First-principles data

HISS + transition-state theory with a kT/h prefactor predicts that near-interface regular In–O bond, a-Al₂O₃ on a-InGaZnO₄ (2.0 Å into the amorphous InGaZnO4 from interface 1, total charge 0, reaction: In-O + H2O → In-OH + H-O) (remark: one path at one site in one model; the bonds that change differ from those named; not checked against measurements) has a log10 of the zero-point-corrected forward rate per second (at 125 °C) of 9.4, a log10 of the zero-point-corrected forward rate per second (at 400 °C) of 11.1, a log10 of the zero-point-corrected reverse rate per second (at 125 °C) of 6.9 and a log10 of the zero-point-corrected reverse rate per second (at 400 °C) of 9.6.
HISS gives an O vacancy with added N near the interface of SiO2 on Si3N4 (0.2 Å into the a-Si₃N₄ from interface 1) (remark: one site in one model; not checked against measurements) a binding energy (positive if bound) relative to a free N atom (charge 0 before and after) of 5.10 eV and a binding energy (positive if bound) relative to a free N atom (Fermi level at mid-gap of amorphous Si3N4) of 5.88 eV.
harmonic transition-state theory on RPBE//rev-vdW-DF2 predicts that the PH₂* → PH* + H* step on the Ni-terminated δ-Ni₂Si(100) slab (axes b < a < c) has a log10 of the forward rate constant in s⁻¹ (200 °C) of 8.2, a log10 of the forward rate constant in s⁻¹ (300 °C) of 9.1, a log10 of the forward rate constant in s⁻¹ (400 °C) of 9.7 and a log10 of the backward rate constant in s⁻¹ (300 °C, per site at unit coverages) of 10.2.
ωB97M-V without VV10//ωB97X-D3(BJ) gives gaseous ZnHBr (name: bromohydridozinc) (remark: not checked against measurements) a mean static electronic polarizability of 7.11 Å³.
r2SCAN+rVV10 predicts that the reaction MoO2Cl2 → MoOCl2* + O* at a full inhibitor layer of butanoic acid (bound by nPrCOOH → C4H7O* + O* + ½ H2; 3.9 per nm²) on clean molybdenum (110) surface (in-plane cell area 1.54 nm²) (remark: the inhibitors move aside, over an unknown barrier) has a reacting Mo-O distance at the transition state (shorter of two) of 2.10 Å and a reacting Mo-O distance at the transition state (longer of two) of 2.53 Å.
rev-vdW-DF2 predicts that an antiparallel bilayer of PtS2 on H-MoTe2 in AbA CbA stacking (stacking notation starts at the bottom, capitals mark anions, common in-plane lattice imposed on the layers) (remark: not checked against measurements; sensitive to the choice of valence shells) has an energy relative to AbA BaC stacking of 8.77 meV per unit cell and an interlayer spacing between the facing atomic planes of 3.072 Å.
r2SCAN meta-GGA gives Mg-doped polar orthorhombic HfO₂ (Pca2₁) with Mg on 3.12% of cation sites and charge-compensating vacancies on 1.56% of O sites ((001)-oriented film at -3% epitaxial strain, biaxial, one Hf₃₁MgO₆₃ special quasirandom structure, uniform switching through the Pbcm phase, oxygen ions passing through the cation planes) (remark: not checked against measurements) a switching barrier of 123.3 meV per formula unit, an energy of the reversed state relative to the start, with the dopants left in place of -0.1 meV per formula unit and a spontaneous polarization (half the charge switched along c) of 65.9 μC/cm².
HSE06 hybrid DFT predicts that YB6 [Pm-3m] (r2SCAN structure) has a mean Fermi velocity of 11.8 ×10⁵ m/s.
HSE06-D3(BJ)//r2SCAN+rVV10 predicts that the etch step (*O)3Ti(OH) + HF(g) → (*O)3TiF + H2O(g) (HF replacing OH; Ti in place of the reacting Si atom) on α-cristobalite SiO₂(101) surface with 4.9 single silanols/nm² (A_cell = 1.63 nm²) (remark: not checked against measurements) has a reaction energy (from the separated reactants to the separated products) of -0.40 eV, a reaction energy (from the separated reactants to the adsorbed products, before desorption) of -1.08 eV and a desorption energy of the gaseous product of 0.68 eV.
r2SCAN with HSE06 band edges predicts that a cerium dopant on a zirconium site in monoclinic ZrO₂ (chemical potentials referenced to the elemental phases) (remark: not checked against measurements) has a formation energy with Fermi level in mid gap of 0.89 eV and a most stable charge with Fermi level in mid gap of 0.00 e.
r2SCAN on HSE06 geometries predicts that a vacancy of O next to a vacancy of O in monoclinic HfO2 [P21/c] (charge -1, spin 1/2, on the O site with 4 Hf at a mean 2.20 Å and the O site with 4 Hf at a mean 2.20 Å, about Ci symmetry, nucleus: Hf with 6 O at 2.04 to 2.26 Å, 3.32 Å from the atom with the most spin, mean of 2 alike) has a net spin on the atom (in its Voronoi cell) of 0.064 electrons.
r2SCAN with HSE06 band edges predicts that interstitial W in zinc-blende ZnSe [F-43m] (remark: a lower state may be missing; a further charge may be stable) has a highest stable charge of 3 e and a lowest stable charge of 0.00 e.